Computed values

[DD-r2SCANH] HgZn2STe2 (space group I-4m2): calculated bandgap = 1.18 eV
[PBEsol] RbPdH3 (space group P63/mmc): calculated bandgap = 0.00 eV
[r2SCAN] KAgC2 (space group P42/mmc): calculated bandgap = 2.53 eV
[LDA] BiInSe2 (space group R-3m): calculated bandgap = 0.00 eV
[r2SCAN] Sr3Ag2Mg2P4 (space group P-3m1), under biaxial strain of +2% in the (10-10) plane: calculated bandgap = 0.40 eV
[B1WC] Hg2Zn2S3Se (space group R3m): calculated bandgap = 1.10 eV
[HSE06] ordered Sc0.5Al0.5N (space group Cmmm): calculated bandgap = 3.73 eV
[HSE06] ceria (CeO2), sheared by +3% between the [001] and [110] axes: calculated bandgap = 3.50 eV; vs experimental value: unstrained CeO2 (Fm-3m): band gap 3.2 eV (bulk)
[HSE06] Sc3InN4 (space group Pmmm): calculated bandgap = 1.78 eV
[PBEsol] K5AuO2S (space group P4/mmm): calculated bandgap = 1.56 eV
[HSE12] Cu3Al (space group I4/mmm): calculated bandgap = 0.00 eV
[r2SCAN] Rh3Ag2Sb (space group P-3m1), -2.4% biaxial strain in the (0001) plane: calculated bandgap = 0.00 eV